| crystal | symmetry | theory | mean distance from Rh to its 2 nearest neighbours [Å] |
|---|---|---|---|
| C8CoLa6Rh | P-1, No. 2 | PBEsol | 1.968 |